* LiPdGa2 in Fm-3m, No. 225: DFT-PBEsol bulk modulus K 99 GPa
* BeZnS2 in P3m1, +2% uniaxial strain along [0001]: DFT (r2SCAN) CBM effective mass 0.49 mₑ
* rock-salt LiCl in Fm-3m, No. 225: PBE+SOC CBM effective mass 0.47 mₑ
* ordered Ga0.5Al0.5Sb in P-4m2, No. 115, biaxially strained by +1.2% in the (001) plane: PBEsol+D3(BJ) harmonic mean of the directional hole effective masses 0.104 mₑ, strain energy 2.091 meV per atom, ⟨σ∥⟩ (tension positive) 0.979 GPa
* BAlN2 in P3m1, No. 156: DFT-PBEsol calculated bandgap energy 4.04 eV
* TaNbMoP3 in P-6: PBE+rVV10L density of states N(E) averaged over approximately EF ± 0.2 eV 0.434 states/eV per atom
* CsNaS in P4/nmm, No. 129: DFT-PBEsol CBM effective mass 0.27 mₑ
* YZrB4 in Pmmm, No. 47: PET-OMAD-S (machine-learned potential) isotropic aggregate VS 5.618 km/s, Debye temperature from elastic constants 828.4 K